Calculated properties

With HSE06 hybrid DFT, we obtain for the ZrIrAs(101̄0) surface (No. 189) (17.0 Å thick) (remark: doubtful: it includes the strain energy of another functional's geometry) a surface energy per unit area of 1.8 J/m^2.

With r2SCAN meta-GGA, we obtain for the BaPtIn₃(100) surface (No. 107) (4.8 Å thick) a surface energy per unit area of 0.7 J/m^2.

With DFT (PBEsol), we obtain for the TiVRhGa(110) surface (No. 216) (4.3 Å thick) a surface energy per unit area of 2.2 J/m^2.

Calculations on the δ-Al₃Ni₂(112̄0) surface (No. 164) (8.0 Å thick) with EAM (force field) yield a surface energy per unit area of 1.6 J/m^2.

With HSE06 hybrid DFT, we obtain for the AgCu₂Zn₃(110) surface (No. 123) (4.0 Å thick) (remark: doubtful: it includes the strain energy of another functional's geometry) a surface energy per unit area of 1.1 J/m^2.

With HSE06 hybrid DFT, we obtain for the B₄PAsSb₂(112̄0) surface (No. 160) (7.0 Å thick) (remark: doubtful: it includes the strain energy of another functional's geometry) a surface energy per unit area of 1.3 J/m^2.

Calculations on the (110) surface of Pd5Al6 (C2/m) (11.0 Å film) with vdW-DF3-opt1 (remark: doubtful: it includes the strain energy of another functional's geometry) yield a surface energy per unit area of 1.7 J/m^2.

With DFT-LDA, we obtain for the Ba₂TlPCl₂(112̄0) surface (No. 187) (6.7 Å thick) (remark: doubtful: it includes the strain energy of another functional's geometry) a surface energy per unit area of 0.5 J/m^2.

Calculations on the ordered LaIn₀.₅Ga₀.₅(110) surface (No. 123) (10.7 Å thick) with DFT (PBEsol) yield a surface energy per unit area of 0.9 J/m^2.

Calculations on the SrAg₂Zn₂(100) surface (No. 129) (8.9 Å thick) with HISS (remark: doubtful: it includes the strain energy of another functional's geometry) yield a surface energy per unit area of 0.7 J/m^2.

Calculations on the (100) surface of TiTaCu (P4/nmm) (6.4 Å film) with MACE-MPA-0 (machine-learned potential) yield a surface energy per unit area of 2.1 J/m^2.

With PET-MAD-S 1.6 (machine-learned potential), we obtain for the Y₆AuSe₅(010) surface (No. 12) (18.2 Å thick) a surface energy per unit area of 0.8 J/m^2.

With PBEsol+SOC, we obtain for the Ba₂Cd(110) surface (No. 139) (17.8 Å thick) a surface energy per unit area of 0.4 J/m^2.

Calculations on the YTi₂Ir₂(100) surface (No. 139) (4.2 Å thick) with DFT-LDA (remark: doubtful: it includes the strain energy of another functional's geometry) yield a surface energy per unit area of 1.9 J/m^2.

Calculations on the Ir₈Pt(100) surface (No. 139) (16.3 Å thick) with HSE06 hybrid DFT (remark: doubtful: it includes the strain energy of another functional's geometry) yield a surface energy per unit area of 3.3 J/m^2.

With DFT (PBEsol), we obtain for the (110) surface of W8Mo (I4/mmm) (13.4 Å film) a surface energy per unit area of 3.6 J/m^2.